zinc-blende beryllium oxide by PBE0-1/3 => theoretical bandgap 10.25 eV [expt.: BeO (P63mc): band gap 10.6 eV]
Ba2CoAuN (P4/mmm) by r²SCAN+rVV10 => theoretical bandgap 0.00 eV